A C atom (bonded to 1 N at 1.57 Å and 3 Si at 1.93 to 1.96 Å; bonded to the added N; 1.3 Å into the 4H-SiC from the interface at the Si face (0001) of 4H-SiC) at a C dangling bond (backed by three C, a C on a Si site of the top layer) with N in place of the C (charge 0; 0.9 Å into the 4H-SiC from the interface at the Si face (0001) of 4H-SiC) in a stack of SiO2 on the {0001} faces of 4H-SiC (structural model 4) was studied in r2SCAN ΔSCF on HSE06 geometries (remark: atoms' shifts narrowly missed their lab check; one small model of the interface), where its core-level C 1s binding-energy shift (relative to the same atom without the defect) equals 0.63 eV.

Within PBEsol ΔSCF on r2SCAN+rVV10 geometries, a C atom (in C2H6Al; bonded to 2 H and Al, and to Si of the surface) of reacted AlMe3 (split into C2H6Al (on Ni and Si) and CH3 (on Si)) on bare NiSi (010) substrate (Pnma axes, b < a, c) (adsorbed at an areal density of 0.89/nm²) (remark: not checked against measurements; the thin slab distorts; the surface is metastable, as it has a lower form; other products may be lower) is found to have a core-level C 1s binding-energy shift (relative to C bonded to 3 H and Al in gaseous AlMe3, after adding the adsorbate-free surface's work function) of -2.24 eV.

A C atom (in C6H18N3Si; bonded to 3 H and N; C-N 1.45 Å) of reacted SiH(NMe2)3 (split into C6H18N3Si (on Rh) and H (on Rh)) on bare Rh(111) (coverage 1.01 per nm²) was studied in RPBE ΔSCF on r2SCAN+rVV10 geometries (remark: not checked against measurements; other products may be lower; the hole is probably overscreened in this small cell), where its core-level C 1s binding-energy shift (relative to C bonded to 3 H and N in gaseous SiH(NMe2)3, after adding the adsorbate-free surface's work function) equals -0.61 eV.

A C atom (in CH3In; bonded to 3 H and In) of reacted InMe3 (split into CH3In (on Mo) and 2 × CH3 (on Mo)) on Mo(110), with half a layer of O in threefold hollows (2×1) (coverage 0.89 per nm²) was studied in PBEsol ΔSCF on r2SCAN+rVV10 geometries (remark: not checked against measurements; other products may be lower), where its core-level C 1s binding-energy shift (relative to C bonded to 3 H and In in gaseous InMe3, after adding the adsorbate-free surface's work function) equals -0.22 eV.

A C atom (in C6H7; bonded to H and 2 C; one of 4 alike) of reacted Pt(MeCp)Me3 (split into C8H13Pt (on Si) and CH3 (on Si)) on bare Si(100) in the p(2×2) buckled-dimer reconstruction (adsorbed at an areal density of 0.85/nm²) was studied in PBEsol ΔSCF on r2SCAN+rVV10 geometries (remark: not checked against measurements; other products may be lower; less sure, as electrons probably drifted into a level that the hole pulls down), where its core-level C 1s binding-energy shift (relative to C bonded to H, 2 C and Pt in gaseous Pt(MeCp)Me3, 1.43, 1.43 and 2.33 Å from its heavy neighbours) equals -0.75 eV.

A C atom (bonded to 3 H and N; one of 8 alike) of intact adsorbed Hf(NMe2)4 on bare (100) face of MgO (adsorbed at an areal density of 0.71/nm²) was studied in PBEsol ΔSCF on r2SCAN+rVV10 geometries (remark: not checked against measurements), where its core-level C 1s binding-energy shift (relative to C bonded to 3 H and N in gaseous Hf(NMe2)4) equals -0.85 eV.

Within HSE06 ΔSCF on r2SCAN+rVV10 geometries, a C atom (in a molecule with no bond to the surface; bonded to 3 H and Hf) of intact adsorbed Hf(MeCp)2Me(OMe) on amorphous SiO2 with 4.1 Si-CH3 groups/nm² (adsorbed at an areal density of 0.69/nm²) (remark: not checked against measurements; one small patch, and a learned potential made the glass) is found to have a core-level C 1s binding-energy shift (relative to C bonded to 3 H and Hf in gaseous Hf(MeCp)2Me(OMe)) of -0.71 eV.

Within RPBE ΔSCF on r2SCAN+rVV10 geometries, a C atom (in C8H24N4Ta; bonded to 3 H and N; C-N 1.46 Å) of reacted Ta(NMe2)5 (split into C8H24N4Ta (on W) and C2H6N (on W)) on adsorbate-free W(110) (adsorbed at an areal density of 0.88/nm²) (remark: not checked against measurements; other products may be lower) is found to have a core-level C 1s binding-energy shift (relative to C bonded to 3 H and N in gaseous Ta(NMe2)5, after adding the adsorbate-free surface's work function) of -0.33 eV.

A C atom (in C2H6Si; bonded to 3 H and Si; one of 2 alike) of reacted SiHMe3 (split into C2H6Si (on Ru), H (on Ru) and CH3 (on Ru)) on bare (110) face of RuAl (adsorbed at an areal density of 1.00/nm²) was studied in r2SCAN ΔSCF on r2SCAN+rVV10 geometries (remark: not checked against measurements; other products may be lower), where its core-level C 1s binding-energy shift (relative to C bonded to 3 H and Si in gaseous SiHMe3, after adding the adsorbate-free surface's work function) equals -1.67 eV, its initial-state part of the C 1s shift (relative to C bonded to 3 H and Si in gaseous SiHMe3, after adding the adsorbate-free surface's work function) equals 0.56 eV and its final-state (screening) part of the C 1s shift (relative to C bonded to 3 H and Si in gaseous SiHMe3, after adding the adsorbate-free surface's work function) equals -2.23 eV.

A C atom (in C9H17HfN2O3; bonded to 3 H and N; one of 4 alike) of the adsorbed product of the step O-Hf(C5H5)(NMe2)2* + O3 → O-Hf(NMe2)2(C5H5O3)* (earlier: HfCp(NMe2)3 binds at O-H and loses NMe2 as HNMe2) on (-111)-oriented monoclinic HfO2 after surface hydroxylation (2.3 × 10¹⁴ terminal and 2.3 × 10¹⁴ bridging OH groups/cm²) (adsorbed at an areal density of 0.76/nm²) was studied in PBEsol ΔSCF on r2SCAN+rVV10 geometries (remark: not checked against measurements; the product may have lower forms), where its core-level C 1s binding-energy shift (relative to C bonded to 3 H and N in gaseous HfCp(NMe2)3) equals -0.73 eV.

Within PBEsol ΔSCF on r2SCAN+rVV10 geometries, a C atom (bonded to 2 H, O and C; one of 4 alike) of intact adsorbed Hf(OEt)4 on β-Si3N4(0001) slab terminated by 6.0 NH2 and 6.0 NH per square nanometer of surface (adsorbed at an areal density of 0.67/nm²) (remark: not checked against measurements) is found to have a core-level C 1s binding-energy shift (relative to C bonded to 2 H, O and C in gaseous Hf(OEt)4) of -1.49 eV.

Within RPBE ΔSCF on r2SCAN+rVV10 geometries, a C atom (bonded to H and 2 C, and to Ru of the surface) of intact adsorbed hexafluoroacetylacetone (enol) on bare Ru(0001) (coverage 0.99 per nm²) (remark: not checked against measurements) is found to have a core-level C 1s binding-energy shift (relative to C bonded to H and 2 C in gaseous Hhfac, after adding the adsorbate-free surface's work function) of -2.35 eV.